La2Sc2O (P4/mmm) by DFT (r2SCAN) => mass density 5.27 g/cc, decomposition energy ΔE_d (compound minus competing phases) 3 meV/atom, crystal binding energy relative to isolated atoms 5.03 eV per atom, DOS at the Fermi level 0.65 per eV per atom
SmInO3 (Pnma) by hybrid DFT (HSE06) => mass density 7.81 g/cc, decomposition energy ΔE_d (compound minus competing phases) 34 meV/atom
α-MnAs (P6₃/mmc) by DFT (r2SCAN) => mass density 6.22 g/cc, decomposition energy ΔE_d (compound minus competing phases) -66 meV/atom, crystal binding energy relative to isolated atoms 3.50 eV per atom, DOS at the Fermi level 0.40 per eV per atom; vs measured: density = 6.18 g/cm³
Zr₅N₂ (C2/c) by r2SCAN+rVV10 => mass density 6.67 g/cc, decomposition energy ΔE_d (compound minus competing phases) 18 meV/atom, crystal binding energy relative to isolated atoms 6.85 eV per atom, DOS at the Fermi level 0.58 per eV per atom
chi-phase Re₂₄Ti₅ by DFT (r2SCAN) => mass density 17.70 g/cc, decomposition energy ΔE_d (compound minus competing phases) -45 meV/atom, crystal binding energy relative to isolated atoms 7.31 eV per atom, DOS at the Fermi level 0.87 per eV per atom
SnTi₃O (Cmcm) by DFT (r2SCAN) => mass density 6.24 g/cc, decomposition energy ΔE_d (compound minus competing phases) 59 meV/atom, crystal binding energy relative to isolated atoms 5.34 eV per atom, DOS at the Fermi level 0.69 per eV per atom
Ca₂MgC₃O₉ (P31c) by r2SCAN+rVV10 => mass density 2.84 g/cc, decomposition energy ΔE_d (compound minus competing phases) 14 meV/atom, crystal binding energy relative to isolated atoms 6.06 eV per atom
HgCs₂Cl₂F₂ (I4/mmm) by r2SCAN+rVV10 => mass density 5.10 g/cc, decomposition energy ΔE_d (compound minus competing phases) -24 meV/atom, crystal binding energy relative to isolated atoms 3.07 eV per atom
In₆PtBa (P4/mmm) by r2SCAN+rVV10 => mass density 8.15 g/cc, decomposition energy ΔE_d (compound minus competing phases) 16 meV/atom, crystal binding energy relative to isolated atoms 3.56 eV per atom, DOS at the Fermi level 0.29 per eV per atom
Sn₄Na₃S₈ (C2/m) by r2SCAN+rVV10 => mass density 3.98 g/cc, decomposition energy ΔE_d (compound minus competing phases) 59 meV/atom, crystal binding energy relative to isolated atoms 3.57 eV per atom, DOS at the Fermi level 0.17 per eV per atom
1T-ZrTe2 (P-3m1) by rev-vdW-DF2 => mass density 6.43 g/cc, decomposition energy ΔE_d (compound minus competing phases) -52 meV/atom, DOS at the Fermi level 0.33 per eV per atom; vs measured: density = 6.38 g/cm³
zinc-blende GeC (F-43m) by DFT (r2SCAN) => mass density 5.90 g/cc, crystal binding energy relative to isolated atoms 5.38 eV per atom
K2ZnSe2 (Ibam) by r2SCAN+rVV10 => mass density 3.49 g/cc, decomposition energy ΔE_d (compound minus competing phases) -46 meV/atom, crystal binding energy relative to isolated atoms 3.01 eV per atom
Al₄Pt₂Mn (R3̄m) by r2SCAN+rVV10 => mass density 8.59 g/cc, decomposition energy ΔE_d (compound minus competing phases) -19 meV/atom, crystal binding energy relative to isolated atoms 5.25 eV per atom, DOS at the Fermi level 0.24 per eV per atom
NiLu (Pnma) by r2SCAN+rVV10 => mass density 10.69 g/cc, decomposition energy ΔE_d (compound minus competing phases) -42 meV/atom, crystal binding energy relative to isolated atoms 5.20 eV per atom, DOS at the Fermi level 0.57 per eV per atom
Sn₃AgK (I4mm) by r2SCAN+rVV10 => mass density 5.94 g/cc, decomposition energy ΔE_d (compound minus competing phases) 0 meV/atom, crystal binding energy relative to isolated atoms 3.07 eV per atom, DOS at the Fermi level 0.32 per eV per atom
PdTa11N12 (R32), no spin by DFT (r2SCAN) => mass density 14.49 g/cc, crystal binding energy relative to isolated atoms 7.37 eV per atom, DOS at the Fermi level 0.165 per eV per atom
Ti₈Pb₈O₂₃ (Pm) by r2SCAN+U => mass density 7.68 g/cc, decomposition energy ΔE_d (compound minus competing phases) 69 meV/atom
Rb2CdGeTe4 (I-42m) by DFT (r2SCAN) => mass density 4.96 g/cc, decomposition energy ΔE_d (compound minus competing phases) -13 meV/atom, crystal binding energy relative to isolated atoms 2.68 eV per atom
InZnGeSb₃ (Cm) by r2SCAN+rVV10 => mass density 5.67 g/cc, decomposition energy ΔE_d (compound minus competing phases) 30 meV/atom, crystal binding energy relative to isolated atoms 2.86 eV per atom, DOS at the Fermi level 0.05 per eV per atom
GaCrCo₂ Heusler alloy by DFT (r2SCAN) => mass density 8.71 g/cc, decomposition energy ΔE_d (compound minus competing phases) 35 meV/atom, crystal binding energy relative to isolated atoms 4.00 eV per atom, DOS at the Fermi level 0.50 per eV per atom
Au₂Ca₅ (C2/c) by DFT (r2SCAN) => mass density 4.45 g/cc, decomposition energy ΔE_d (compound minus competing phases) -5 meV/atom, crystal binding energy relative to isolated atoms 3.04 eV per atom, DOS at the Fermi level 0.76 per eV per atom
Pb₂Cd₂As₃P (C2) by r2SCAN+rVV10 => mass density 6.46 g/cc, decomposition energy ΔE_d (compound minus competing phases) 133 meV/atom, crystal binding energy relative to isolated atoms 2.71 eV per atom, DOS at the Fermi level 0.00 per eV per atom
CuY₂S (Cmcm) by DFT (r2SCAN) => mass density 5.27 g/cc, decomposition energy ΔE_d (compound minus competing phases) -15 meV/atom, crystal binding energy relative to isolated atoms 5.05 eV per atom, DOS at the Fermi level 0.48 per eV per atom
Fe3Ni (Cmmm) by DFT (r2SCAN) => mass density 8.18 g/cc, decomposition energy ΔE_d (compound minus competing phases) 38 meV/atom, crystal binding energy relative to isolated atoms 4.69 eV per atom, DOS at the Fermi level 0.71 per eV per atom
SrBa₂SeO₆ (Fm3̄m) by DFT (r2SCAN) => mass density 6.07 g/cc, decomposition energy ΔE_d (compound minus competing phases) -46 meV/atom, crystal binding energy relative to isolated atoms 4.86 eV per atom
In₂Hg₃Se₅S (R3) by r2SCAN+rVV10 => mass density 6.77 g/cc, decomposition energy ΔE_d (compound minus competing phases) 34 meV/atom, crystal binding energy relative to isolated atoms 2.61 eV per atom
GaRh₂Sr₂ (C2/c) by r2SCAN+rVV10 => mass density 6.63 g/cc, decomposition energy ΔE_d (compound minus competing phases) -9 meV/atom, crystal binding energy relative to isolated atoms 4.22 eV per atom, DOS at the Fermi level 0.38 per eV per atom
Mo₁₅Y₁₆O₄₈Te (P1̄) by r2SCAN+U => mass density 6.23 g/cc, decomposition energy ΔE_d (compound minus competing phases) 61 meV/atom
ZrBi₂O₅ (Pnma) by DFT (r2SCAN) => mass density 9.16 g/cc, decomposition energy ΔE_d (compound minus competing phases) 53 meV/atom, crystal binding energy relative to isolated atoms 5.21 eV per atom
AlAgPd₂ (I4/mmm) by DFT (r2SCAN) => mass density 9.59 g/cc, crystal binding energy relative to isolated atoms 4.19 eV per atom, DOS at the Fermi level 0.227 per eV per atom
Ru₄V₃Si (R3̄m) by DFT (r2SCAN) => mass density 9.29 g/cc, decomposition energy ΔE_d (compound minus competing phases) -3 meV/atom, crystal binding energy relative to isolated atoms 5.97 eV per atom, DOS at the Fermi level 0.67 per eV per atom